DFT results

CsCl-type cobalt monosilicide (space group Pm-3m, cubic), +1% uniaxial deformation along [111] by PBEsol+SOC -> D(E) averaged from about 0.2 eV below to about 0.2 eV above E_F 0.901 states/eV per atom, maximum local spin moment 0.476 μB, maximum absolute local orbital moment 0.011 μB
Mn6O (space group P-31m) by LDA+U -> D(E) averaged from about 0.2 eV below to about 0.2 eV above E_F 0.925 states/eV per atom
Au2TaSe (space group R-3m, rhombohedral) by rVV10 -> D(E) averaged from about 0.2 eV below to about 0.2 eV above E_F 0.612 states/eV per atom, average Fermi velocity 3.906 10⁵ m/s
NbW2Se6 (space group Cm, monoclinic) by BEEF-vdW -> D(E) averaged from about 0.2 eV below to about 0.2 eV above E_F 0.414 states/eV per atom
ordered InAs0.25Sb0.75 (space group I222, orthorhombic) by optB88-vdW -> D(E) averaged from about 0.2 eV below to about 0.2 eV above E_F 0.405 states/eV per atom
Rh5Pd (space group P-3m1, trigonal) by N12 -> D(E) averaged from about 0.2 eV below to about 0.2 eV above E_F 1.486 states/eV per atom
β-Cr2N (space group P-31m), at 4 GPa by TASK -> D(E) averaged from about 0.2 eV below to about 0.2 eV above E_F 0.966 states/eV per atom
Co4Ni (space group Immm, orthorhombic) by DFT-r2SCAN -> D(E) averaged from about 0.2 eV below to about 0.2 eV above E_F 0.875 states/eV per atom, spin polarization near the Fermi level -69.74 %, maximum local spin moment 1.918 μB
CsCl-type PdIn by PBEsol+SOC -> D(E) averaged from about 0.2 eV below to about 0.2 eV above E_F 0.347 states/eV per atom, average Fermi velocity 9.999 10⁵ m/s
Zr2PtSi2 (space group Immm, orthorhombic) by DFT-r2SCAN -> D(E) averaged from about 0.2 eV below to about 0.2 eV above E_F 0.509 states/eV per atom, Voigt–Reuss–Hill shear modulus 103.6 GPa, Hill-averaged Young's modulus 259.6 GPa, Poisson's ratio (Hill) 0.253, longitudinal acoustic velocity (polycrystalline average) 6.068 km s⁻¹, polycrystalline transverse sound velocity 3.489 km s⁻¹
Yb3InC (space group Pm-3m), -1.5% uniaxial strain along [111], other dimensions held by DFT-r2SCAN -> D(E) averaged from about 0.2 eV below to about 0.2 eV above E_F 1.379 states/eV per atom, energy relative to the unstrained structure 1.361 meV/atom, stress along the uniaxial loading direction (positive for tension) -1.128 GPa
Hf2NbMo3 (space group R-3m, rhombohedral), (0001) in-plane biaxial strain of +2%, no out-of-plane cell relaxation by PBEsol+D3(BJ) -> D(E) averaged from about 0.2 eV below to about 0.2 eV above E_F 0.596 states/eV per atom, energy relative to the unstrained structure 19.90 meV/atom, direction-averaged in-plane stress σ_ip (positive for tension) 8.769 GPa